r2SCAN+rVV10 predicts that Sc6Lu2InS3 in C2/m has a computed band gap E_g of 0.0 eV.
mBEEF gives Pb2CGe in R3m a computed band gap E_g of 0.0 eV.
PBEsol predicts that Pb4ZnS4Se in R3m (remark: doubtful: the gap is so narrow that the bands may be crossed or inverted) has a computed band gap E_g of 0.1 eV.
DSH predicts that Li3Ti3Ir3SnSi2 in Imm2 ((100)-plane biaxial strain: +1.5%) has a computed band gap E_g of 1.7 eV.